Formula & Space group & System & Theory & Result \\
\hline
Y$_3$ZnGa$_2$(10-10) surface & P-3m1, trigonal & 8.6 Å slab & DFT (PBEsol) & calculated energy gap 0.0 eV \\
In$_5$Ga$_2$P$_6$As & R3m, rhombohedral & neutral antisite As on the Ga sublattice (AsGa) (next to 1 As and 3 P), 42-atom simulation cell & revPBE0 & calculated largest spacing between adjacent energy levels near the Fermi level 1.420 eV; calculated occupied-unoccupied gap 1.420 eV \\